{"formula": "Fe2W", "sg": "P63/mmc", "xc": "GGA-PBE", "remark": "doubtful", "net magnetic moment μ [Bohr magnetons per atom]": 0.39}
{"formula": "NaLiFe₂F₆", "sg": "Amm2", "case": "+1% [100] uniaxial strain", "xc": "PBEsol+U", "net magnetic moment μ [Bohr magnetons per atom]": 0.80}